Simulation summary

| formula | symmetry | case | theory | Cauchy stress at 12.5% tensile strain [GPa] | Cauchy stress at 15% tensile strain [GPa] |
|---|---|---|---|---|---|
| hexagonal MoS2 | P63/mmc, no. 194 | 2H polytype, [0001] uniaxial tension, all other stress components zero | rev-vdW-DF2 | 1.86 | 1.76 |